Computed values

tetragonal RuSc2Zn2 in I4/mmm; DFT-HSE06; density of states within about 0.4 eV of the Fermi level 0.262 states/eV per atom
monoclinic Al2Cu9Sc in C2/m, V_Cu (q = 0) (6-fold site), simulation box of 36 atoms; DFT-r2SCAN; density of states within about 0.4 eV of the Fermi level 0.422 states/eV per atom
orthorhombic CaO4Ti2 in Cmcm; vdW-DF-cx; density of states within about 0.4 eV of the Fermi level 0.419 states/eV per atom
Y5ScCu4 in P4/mmm, neutral Sc-on-Cu antisite (site 1 of 2), 40-atom cell; r2SCAN+SOC; density of states within about 0.4 eV of the Fermi level 0.945 states/eV per atom
rhombohedral CGeTi2 in R-3m; DFT-PBEsol; density of states within about 0.4 eV of the Fermi level 0.515 states/eV per atom
AlCTi2 MAX phase in P6_3/mmc, Si_C, 1/8 substitution; DFT-PBEsol; density of states within about 0.4 eV of the Fermi level 0.429 states/eV per atom
trigonal N6NbTiZr4 in P3m1, V_N (q = 0) (site 5 of 6), simulation box of 48 atoms; DFT-PBEsol; density of states within about 0.4 eV of the Fermi level 0.364 states/eV per atom
tetragonal F4Tl2V in I4/mmm; DFT-PBEsol; density of states within about 0.4 eV of the Fermi level 0.490 states/eV per atom; spin polarisation near the Fermi level 69.10 %
monoclinic Cu3Pd2 in C2/m, O_i (q = 0), simulation box of 30 atoms; SG4; density of states within about 0.4 eV of the Fermi level 0.504 states/eV per atom
Y5ScPt6 in C2/m; vdW-DF-C09; density of states within about 0.4 eV of the Fermi level 0.590 states/eV per atom
Y8ZnP3Te4 in R-3m, neutral Te vacancy (site 1 of 2), 32-atom cell; DFT-PBEsol; density of states within about 0.4 eV of the Fermi level 0.568 states/eV per atom
monoclinic Ba3Pd2Zn4 in C2/m, Li_Zn (next to 1 Pd and 2 Zn), 1/12 substitution; DFT-r2SCAN; density of states within about 0.4 eV of the Fermi level 0.604 states/eV per atom
trigonal Bi2Hf3P2Zr in P3m1; rev-vdW-DF2; density of states within about 0.4 eV of the Fermi level 0.319 states/eV per atom
rhombohedral Ag2AuCa4 in R-3m; vdW-DF3-opt2; density of states within about 0.4 eV of the Fermi level 0.691 states/eV per atom
monoclinic Ge3Ni4Si5Ti4 in Pm, Mn_Ni (site 1 of 4), 1/8 substitution; DFT-HSE06; density of states within about 0.4 eV of the Fermi level 0.392 states/eV per atom
hexagonal Al3BaPd2 in P6/mmm; DFT-PBEsol; density of states within about 0.4 eV of the Fermi level 0.621 states/eV per atom
HfIr6Si4 in P-6m2, neutral Hf-on-Ir antisite (12-fold site), 33-atom cell; r2SCAN-L; density of states within about 0.4 eV of the Fermi level 0.412 states/eV per atom
Ta3SiGe4 in P-43m; BEEF-vdW; density of states within about 0.4 eV of the Fermi level 0.826 states/eV per atom; highest zone-centre vibration of the computed cell 283.2 cm⁻¹
hexagonal As4CaRh6 in P-6m2, Bi_As (9-fold site), 1/12 substitution; DFT-PBEsol; density of states within about 0.4 eV of the Fermi level 0.480 states/eV per atom
orthorhombic Ag3Al4AuSr2 in C222; DFT-HSE06; density of states within about 0.4 eV of the Fermi level 0.402 states/eV per atom
orthorhombic Co3Fe3Ga2 in Pmmm, Pt_Fe (next to 4 Fe and 4 Ga), doped with 16.7% platinum; vdW-DF; density of states within about 0.4 eV of the Fermi level 0.641 states/eV per atom; spin polarisation near the Fermi level -24.76 %; net spin moment of the cell 20.11 μB; largest spin moment on one atom 2.812 μB
orthorhombic BaCoSi2 in Pmmn, Ca_Ba, 1/8 substitution; DFT-r2SCAN; density of states within about 0.4 eV of the Fermi level 0.505 states/eV per atom
Sc4IrCu2Zn in R-3m; r2SCAN+SOC; density of states within about 0.4 eV of the Fermi level 0.620 states/eV per atom
tetragonal Ga3Mg in I4/mmm, Li_Ga (site 1 of 2), doped with 16.7% lithium; r2SCAN-L; density of states within about 0.4 eV of the Fermi level 0.355 states/eV per atom